Within hybrid DFT (HSE06), interstitial Pt (Pt_i) in GaN (charge +1, spin 1/2, about C1 symmetry, nucleus: Ga with 4 N at 1.89 to 2.05 Å and 1 Pt at 2.48 Å, 2.48 Å from the atom with the most spin) (remark: the isotropic part lacks core polarization) is found to have a smallest-magnitude principal value of the ⁶⁹Ga hyperfine tensor of -92.6 MHz, a middle principal value of A(⁶⁹Ga) by magnitude of -97.5 MHz and a ⁶⁹Ga principal hyperfine coupling constant (largest in magnitude) of -103 MHz.